We ran PBE0-D3(BJ)//ωB97X-D3(BJ) on the gas-phase dissociative electron attachment e⁻ + WCp(CO) → W(CO) + Cp⁻ (remark: not checked against measurements; a ground state's spin is unsure) and found that its thermochemical threshold E_th(0 K) is 2.80 eV.
When a sulfur-for-oxygen substitution (S_O) in α-quartz SiO2 (charge +1, spin 1/2, about C1 symmetry, nucleus: O with 2 Si at 1.62 Å, 2.93 Å from the atom with the most spin) is calculated with PBEsol on HSE06 geometries, the a_iso(¹⁷O) is -8.67 MHz, the b(¹⁷O) in A∥ = a + 2b is -5.54 MHz, the C_Q(¹⁷O) is -4.89 MHz and the net spin within the atom's Voronoi cell is 0.035 electrons.
When an ordered monolayer of the alkyne C6H10 (R-C≡CH → RCC* + ½ H2, R = butyl) on bare W(110) substrate (4.04 × 10¹⁴ molecules/cm², 2 per cell) is calculated with rev-vdW-DF2, the count of tail torsion angles in the gauche state is 0 per cell, the mean number of surface anchoring bonds is 6 per molecule and the average length of the bonds between the molecule's carbon and surface tungsten is 2.22 Å.
We ran rev-vdW-DF2 on SiO_ads → O_ads + Si_ads on the (321) surface of molybdenum (remark: not checked against measurements) and found that its reaction energy with each species adsorbed separately is -0.45 eV.